Simulation summary

GGA-PBE gives the neutral point defect S$_{\mathrm{Sn}}$ (next to 3 S and 3 Se) in a sheet of Sn$_2$PtS$_3$Se$_3$ (27-atom cell) (remark: doubtful) a conduction band minimum below the vacuum level of 4.62 eV.
PET-OMat-S (machine-learned potential) gives the (10-10) surface of wurtzite InP (space group P63mc) (3.6 Å film) a surface energy σ of 0.42 J m⁻². In experiments on InP (F-43m), the surface energy is 0.86 J/m² (single crystal, (110) face, indentation bend fracture).
PET-OMat-S (machine-learned potential) predicts that a 2D form of In$_8$I$_5$Cl$_3$ has a heat of formation of -0.69 eV atom⁻¹.
GGA-PBEsol predicts that the point defect P$_{\mathrm{Si}}$ (next to 4 Si) in Si$_3$C (space group P$\bar{4}$m2) (under +1.2% of biaxial strain in the (001) plane, 1 in 24) has a D(E) averaged from about 0.4 eV below to about 0.4 eV above E$_F$ of 0.108 states/eV per atom.
PET-OMat-S+D3(BJ) (machine-learned potential) gives a (10$\bar{1}$0)-oriented HgCdS$_2$ surface (space group P6$_3$mc) (10.8 Å film) a surface energy σ of 0.49 J m⁻².
r²SCAN gives a Rb substitutional on K in alpha-KHF2 (space group I4/mcm, #140) (sublattice concentration 1/8) a cell parameter a of 5.636 angstrom, a cell parameter along the c axis of 6.775 angstrom, a doped-site bond distance d$_{avg}$, averaged over the 8 nearest neighbours of 2.824 angstrom and a change in cell volume per atom of 2.082 %.
HSEsol gives ScGaSi$_2$O$_7$ (space group C2) a theoretical bandgap energy of 6.00 eV.
LAK gives the point defect Sn$_{\mathrm{P}}$ in Na$_4$HgP$_2$ (space group R$\bar{3}$m) (1 in 8) a total magnetization of the cell of 1 μ_B and a maximum spin magnetic moment on a single atom of 0.278 μ_B.
GGA-PBEsol gives the (100) surface of Li2Sn5 (space group P4/mbm) (5.1 Å film) a surface energy σ of 0.51 J m⁻².
DFT-LDA predicts that MgZnO$_2$ (space group C2/m) has a cell parameter a of 9.972 angstrom, a cell length b of 7.745 angstrom and a cell parameter along the c axis of 6.434 angstrom.
GGA-PBEsol gives a (0 1 0)-oriented HfZr$_4$N$_5$ surface (space group Immm) (4.5 Å film) an E$_{vac}$ − E$_F$ of 2.77 eV.
GGA-PBEsol gives CoNiSi$_4$ (space group R$\bar{3}$m) a D(E) averaged from about 0.2 eV below to about 0.2 eV above E$_F$ of 0.187 states/eV per atom.
GGA-PBE gives the neutral point defect Pb$_{\mathrm{Se}}$ in Pb$_2$SSe (space group P4/nmm) (32-atom cell, from the pure elements) an E$_f$ of 2.87 eV.
GGA-PBEsol gives the neutral point defect V$_{\mathrm{Cu}}$ in PdAgCu$_2$ (space group P4/mmm) (32-atom cell, from the pure elements) an E$_f$ of 1.09 eV.
PBE+D3(BJ) predicts that the neutral point defect Bi$_{\mathrm{Te}}$ (site 2 of 6) in BiSb$_3$Te$_6$ (space group Cm) (30-atom cell) (remark: doubtful: the average over energy may be far from the value at the Fermi level itself, and can even change the other way) has a D(E) averaged from about 0.4 eV below to about 0.4 eV above E$_F$ of 0.246 states/eV per atom.
PBEsol0 predicts that Y2Ni2SiTe (space group R3m) has a theoretical largest eigenvalue gap in the neighborhood of the Fermi level of 1.260 eV and a theoretical energy separation between the highest filled and lowest empty states of 1.260 eV.
GGA-PBE gives a 2D form of AlBN$_2$ an average in-plane Young's modulus of the sheet of 148.8 N/m.
r²SCAN predicts that TiMoCo (space group Ima2) has a D(E) averaged from about 0.2 eV below to about 0.2 eV above E$_F$ of 0.991 states/eV per atom.
DFT-LDA predicts that a sheet of HfSeTe (space group P3m1) (1 layer) has a D(E) averaged from about 0.2 eV below to about 0.2 eV above E$_F$ of 0.239 states/eV per atom.
SCAN gives the neutral point defect Y$_{\mathrm{Sc}}$ (site 2 of 3) in YSc$_2$N$_3$ (space group P$\bar{3}$m1) (36-atom cell, from the pure elements) (remark: doubtful: it includes the strain energy of another functional's geometry) an E$_f$ of 0.56 eV.
r2SCAN+rVV10 predicts that the point defect Cl$_{\mathrm{B}}$ in LaRu$_3$B$_2$ (space group P6/mmm) (1 in 12) has a D(E) averaged from about 0.4 eV below to about 0.4 eV above E$_F$ of 0.607 states/eV per atom.
MACE-MPA-0 (machine-learned potential) predicts that K2TeO3 (space group P-3) has a heat of formation of -1.66 eV atom⁻¹.
GGA-PBE predicts that Fe$_{12}$SnPbBi$_2$ (space group P$\bar{6}$m2) (remark: doubtful: it includes the strain energy of another functional's geometry) has a heat of formation of 0.25 eV atom⁻¹.
optB88-vdW predicts that the point defect N$_{\mathrm{O}}$ in Sr$_2$VReO$_6$ (space group Fm$\bar{3}$m) (16.7% N) has a D(E) averaged from about 0.4 eV below to about 0.4 eV above E$_F$ of 0.366 states/eV per atom.